DFT results

When an Os substitutional on Ru (OsRu) in Ru2Al3 [I4/mmm] is calculated with r2SCAN, the Os Bader charge is -3.66 e, the Os magnetic moment is 0 μ_B, the relaxation volume ΔV_rel is 0.4 Å^3, the shortest Os-Al interatomic distance is 2.52 Å and the shortest Os-Ru interatomic distance is 3.04 Å.